{"compound": "CsCeMnSe3", "space_group": "Cmcm", "method": "r2SCAN+rVV10", "energy above the convex hull [meV per atom]": 6, "cohesion energy [eV atom⁻¹]": 4.46, "density [g/cm^3]": 4.85}